DFT (PBEsol) run on Ag2Au in P63/mmc, pressure: 6 GPa finished: density of states within about 0.2 eV of the Fermi level = 0.250 states/eV per atom